We ran HSE06 on the C(Si)–Bi(Si) pair in diamond cubic Si (μ_tot(q = +1) = 0 μB, μ_tot(q = 0) = 1 μB) (remark: such values missed their lab check) and found that its E(q = +1, Req of q = 0) − E(q = +1, Req of q = +1) is 0.33 eV, its Huang–Rhys factor for lattice relaxation after the charge-state change 0 → +1, evaluated in charge state +1 is 10, its effective vibrational quantum ħΩ at charge +1 along the generalized coordinate Q between charge states +1 and 0 is 33 meV, its E(q = 0, Req of q = +1) − E(q = 0, Req of q = 0) is 0.19 eV, its Huang–Rhys factor for lattice relaxation after the charge-state change +1 → 0, evaluated in charge state 0 is 8.3 and its effective vibrational quantum ħΩ at charge 0 along the generalized coordinate Q between charge states +1 and 0 is 22 meV.
When the transition state of the gas-phase protolysis Ni(CH2CHCH2)Cp + CH3C(O)OH → Ni(CH3C(O)O)Cp + CH3CHCH2 (on the S = 0 spin surface) is calculated with ωB97X-D3(BJ) (remark: spin-contaminated), the imaginary-mode wavenumber (magnitude) is 1490 cm^-1, the sum of Hirshfeld atomic charges Σq over the fragment from reactant 1 is 0.06 e and the magnitude of the net spin population on the first reactant's atoms is 0.02.
We ran DD-PBE0 on interstitial O in amorphous In-Zn oxide (In:Zn = 2:1) (at a site where it rests at charge 0 as a peroxide ion, with O bonded to In at 2.16 Å, In at 2.36 Å, In at 2.43 Å, In at 2.57 Å, and O bonded to In at 2.20 Å, In at 2.31 Å) (remark: a learned potential made the glass; not checked against measurements, and a related check on crystals missed; one site in one model; includes a lasting rearrangement of the glass) and found that its (0/−2) thermodynamic transition level below the conduction band edge is 0.89 eV and its (0/−2) thermodynamic transition level above the valence band edge is 1.65 eV.
When a single In atom adsorbed on clean InP(110) (adsorbed without reacting with the surface) is calculated with HSE06+D3(BJ)//r2SCAN+rVV10 (remark: the same calculation in r2SCAN+rVV10 missed its lab check), the binding energy relative to the free atom (positive = bound) is 2.12 eV.
We ran transition-state theory on HSE06-D3(BJ)//r2SCAN+rVV10 on the reaction N-W(NtBu)2(NMe2)* + N2H4 → N-W(NtBu)2(NHNH2)* + HNMe2 (co-reactant's ligand exchange; following N-H* + W(NtBu)2(NMe2)2 → N-W(NtBu)2(NMe2)* + HNMe2; the grafted W is bonded to one NH of the surface) on β-Si3N4(0001) with 6.0 NH2 and 6.0 NH per nm² (1.50 nm² cell) (remark: r2SCAN+rVV10 missed its lab check on barriers) and found that its common logarithm of the rate coefficient in s⁻¹ for reaction from the adsorbed state at T = 100 °C is -1.5, its common logarithm of the rate coefficient in s⁻¹ for reaction from the adsorbed state at T = 200 °C is 1.4, its common logarithm of the rate coefficient in s⁻¹ for reaction from the adsorbed state at T = 300 °C is 3.3 and its common logarithm of the rate coefficient in s⁻¹ for reaction from the adsorbed state at T = 400 °C is 4.7.
When Ta(NH)I3 adsorbed on N-terminated ε-TaN(10-11) is calculated with RPBE//rev-vdW-DF2 (remark: the same calculation in rev-vdW-DF2 missed its lab check; a pose with a barely broken bond is lower; some starts fell apart, so it may be short-lived), the formation energy w.r.t. Ta(s) + HI(g) + NH3(g) + H2(g) is -4.99 eV.
When the Rh(acac)(cod)/HCOOH thermal ALD process for Rh on Rh(211) (doses: 10 Pa for 2 s then 100 Pa for 10 s, with 5 s purges, acac: acetylacetonate, cod: 1,5-cyclooctadiene) is calculated with a mean-field microkinetic model on r2SCAN+rVV10//rev-vdW-DF2 (worse than guessing on published processes) (remark: this model missed its lab check; every site acts as a step edge in the model; the precursor already loosens a ligand as it lands; the model has no sink for the precursor's carbon, so any that stays limits growth; no sign that the precursor is stable; the slab's lower magnetic state isn't used), the upper edge of the ALD window within the scanned range of 50 to 400 °C is 400 °C.
We ran r2SCAN ΔSCF on r2SCAN+rVV10 geometries on a C atom (bonded to 2 H, C and Al; C-C 1.54 Å, C-Al 1.97 Å) of intact adsorbed AlEt2Cl on OH-terminated α-cristobalite SiO2(101) bearing 4.9 single Si–OH groups per square nanometer (surface coverage 0.61 nm⁻²) (remark: not checked against measurements) and found that its core-level C 1s binding-energy shift (relative to C bonded to 2 H, C and Al in gaseous AlEt2Cl) is -0.83 eV, its initial-state part of the C 1s shift (relative to C bonded to 2 H, C and Al in gaseous AlEt2Cl) is -0.14 eV and its final-state (screening) part of the C 1s shift (relative to C bonded to 2 H, C and Al in gaseous AlEt2Cl) is -0.69 eV.
We ran TASK on the Ga_As substitutional defect near the Al2O3/In0.5Ga0.5As(001) interface (cation-terminated In0.5Ga0.5As face) ((2 Ga, 2 In)-coordinated site in In0.5Ga0.5As, d = 0.7 Å from interface 2, lower cation-terminated (001) face in contact with Al2O3) (remark: one site in one model; a metastable level in HSE06; includes a wider rearrangement of the stack; the defect moves or rebonds away from this site; not converged with the cell's size; the same calculation in HSE06 missed its lab check) and found that its thermodynamic charge transition level ε(+2/+1) referenced to the In0.5Ga0.5As valence band maximum is 0.46 eV and its thermodynamic charge transition level ε(+1/0) referenced to the In0.5Ga0.5As valence band maximum is 0.09 eV.
We ran RPBE on a regular Si-N bond near the interface of nitrided SiO2 on the polar faces of 4H-SiC (1.6 Å into the amorphous SiO2 from interface 1, the Si face, (0001), of 4H-SiC against nitrided SiO2, total charge 0, reaction: Si-N + H2O → Si-OH + H-N) (remark: one path at one site in one model; may include a change elsewhere in the stack; not checked against measurements) and found that its EIS relative to neutral site + H2O(g) is 0.29 eV, its apparent reaction barrier measured from the isolated neutral site and gaseous H2O is 1.81 eV and its FS energy referenced to the separated reactants, neutral site and gas-phase H2O is 0.92 eV.
We ran r2SCAN on HSE06 geometries on Ni on B's site in BN [F-43m] (charge 0, spin 3/2, about Td symmetry, nucleus: B with 4 N at 1.55 to 1.56 Å, 5.12 Å from the atom with the most spin, mean of 12 alike) and found that its ¹¹B quadrupolar coupling constant CQ is 0.09 MHz and its net unpaired spin inside the atomic Voronoi polyhedron is 0.002 electrons.
When O-deficient site (V_O) with added N close to the a-Al2O3/a-InGaZnO4 interface (z = 0.2 Å into amorphous InGaZnO4, with z = 0 at interface 1) is calculated with TASK (remark: one site in one model; a metastable level in HSE06; the glass itself may hold the carrier; the defect moves or rebonds away from this site; includes a wider rearrangement of the stack; its depth differs with its charge; the same calculation in HSE06 missed its lab check), the +4/+3 CTL referenced to the VBM of amorphous InGaZnO4 is 1.82 eV.
When Cr migration by the interstitial mechanism in zinc-blende GaP [F-43m] (path: the lowest for long-range travel, charge +1) is calculated with r2SCAN (remark: not checked against measurements), the activation barrier for hopping is 0.74 eV, the migration volume (positive if pressure raises the barrier) is 5.6 Å^3, the rate of change of the diffusion barrier with equibiaxial tensile strain in the (001) plane is -35 meV/%, the minimum strain derivative of the migration barrier over orientations, uniaxial stress along [110] (tensile strain positive) is -31 meV/% and the largest (most positive) strain coefficient of the migration energy among orientations, under uniaxial tension along [110] is -3 meV/%.
When the rearranged defect that replaces one Al with O in RuAl [Pm-3m] is calculated with r2SCAN (remark: it's magnetic in only some functionals), the defect relaxation volume (216-site supercell) is 6.5 Å^3, the nearest defect atom–Al distance is 1.78 Å and the Bader charge of the O defect atom is -1.48 e.
We ran r2SCAN on HSE06 geometries on Nb on Hf's site next to a vacancy of O in monoclinic HfO2 [P21/c] (charge -1, spin 1, on the O site with 4 Hf at a mean 2.20 Å, about C1 symmetry, nucleus: O with 3 Hf at 2.04 to 2.13 Å, 3.52 Å from the atom with the most spin) (remark: in a test radical the isotropic part was over 25% off the all-electron value) and found that its ¹⁷O isotropic hyperfine coupling constant is -4.43 MHz and its A_dip(¹⁷O) (A∥ = A_iso + 2A_dip) is -1.64 MHz.
We ran PBEsol ΔSCF on HSE06 geometries on a Si atom (bonded to 1 O at 1.65 Å, 2 Ge at 2.39 to 2.42 Å and 1 Si at 2.48 Å; 1.3 Å from the defect's centre; 0.4 Å into the Si0.5Ge0.5 from the Si0.5Ge0.5/SiO2 interface at the channel's upper face) at an O vacancy (charge 0; 0.1 Å into the amorphous SiO2 from the Si0.5Ge0.5/SiO2 interface at the channel's upper face) in a stack of HfO2/SiO2 on Si0.5Ge0.5(001) strained to Si (remark: atoms' shifts narrowly missed their lab check; one small model of the interface; the alloy is an ordered stand-in; the frozen core made Si's shifts 12% too large in test molecules) and found that its Si 2p CLS vs. the mean BE in the defect-free Si0.5Ge0.5 interior is 0.98 eV, its initial-state contribution to the Si 2p core-level shift relative to the mean line position inside defect-free Si0.5Ge0.5 is 0.71 eV and its total Si 2p BE shift minus its initial-state part (ref. mean line inside defect-free Si0.5Ge0.5) is 0.27 eV.